DFT results

formula & space group & case & theory & remark & specific surface energy [J m-2] \\
\hline
SiCO$_4$ & C222$_1$ & (110)-oriented surface, 9.0 Å film & RPBE & doubtful: it includes the strain energy of another functional's geometry & -0.08 \\
Nb$_4$C$_3$ & R3m & (11$\bar{2}$0)-oriented surface, 6.2 Å film & GGA-PBE & doubtful: it includes the strain energy of another functional's geometry & 3.08 \\
RbTiPBr$_2$ & P$\bar{6}$m2 & (11$\bar{2}$0)-oriented surface, 4.2 Å film & GGA-PBE & doubtful: it includes the strain energy of another functional's geometry & 0.15 \\
Ca$_3$S$_2$Se & P$\bar{6}$m2 & (11$\bar{2}$0)-oriented surface, 10.0 Å film & PET-OMat-S (machine-learned potential) & - & 0.74 \\